According to r2SCAN, In2NSb in R3m has a density of states within about 0.2 eV of the Fermi level of 0.396 states/eV per atom.
At the EAM (force field) level, TiW4 intermetallic in I4/m shows a volume of 16.2 Å³/atom.